Calculated properties

PbFCl-type zirconium oxysulfide | PET-MAD-S 1.6 (machine-learned potential) | mean phonon thermal conductivity κ_ph at a temperature of 300 K 14.68 W/(m·K) | lattice thermal conductivity perpendicular to the c axis at room temperature 17.61 W/(m·K) | c-axis component of the lattice thermal conductivity tensor at room temperature 8.822 W/(m·K) | κ_l,avg (300 K, no isotope scattering) 15.06 W/(m·K)
NaCd₂InSe₃S in Cm | r2SCAN | theoretical minimum direct band gap 1.537 eV
Mg4BeCdTe6 in Cm | PBEsol | m_e* 0.16 mₑ
ZrReS4 in Cm | HSE06+D3(BJ) | enthalpy of formation -1.17 eV atom⁻¹
lithium niobite (LiNbO₂), uniaxial strain ∥ [112̄0]: -3% | evGW@r2SCAN | theoretical bandgap 2.55 eV
RbTlPdF₃Br in Pm, +1% equibiaxial strain in (001) | r2SCAN | wavenumber of the lowest-lying optical phonon at the Brillouin zone centre (negative if imaginary) 16.63 1/cm | one-third of the trace of the high-frequency dielectric tensor 3.170 | direction-averaged n(0) 1.781
HfTaCu in P4/nmm | HSE06 (remark: without LO-TO splitting) | top zone-centre optical mode 174 1/cm
Cu3Au-type Ni₃In, +2% strain along [110], no Poisson relaxation | PBEsol | net magnetization 0.18 μ_B/atom
gray antimony (Sb) | SevenNet-l3i5 (machine-learned potential) | wavenumber of the lowest-lying optical phonon at the Brillouin zone centre (negative if imaginary) 94.80 1/cm
InSbS₄ in P2/m | LDA | theoretical bandgap 0.31 eV
MnRhPtZn in F4̄3m | PET-OMat-S (machine-learned potential) (remark: without LO-TO splitting) | top zone-centre optical mode 220 1/cm
Cs₂CdS₂ in Ibam, -1.6% equibiaxial strain in (010) | MS1 | theoretical minimum direct band gap 3.024 eV